a-SiO2 with an OH site density of 4.1 sites/nm², inhibitor layer of phenylphosphonic acid (bound by PhPO3H2 + OH* → PC6H6O3* + H2O), A = 1.45 nm², θ = 0.7 molecules nm⁻² by r2SCAN+rVV10 (remark: one patch of a glass that a learned potential made; the slab has a lower form) -> mean O–Si bond distance between adsorbate and surface 1.63 angstrom, Bader charge of the largest adsorbed moiety of a molecule, averaged over the molecules -0.82 e, shift in the slab cell's dipole moment on inhibitor coverage, relative to the uninhibited surface (positive end towards vacuum counted as positive) 0.17 e Å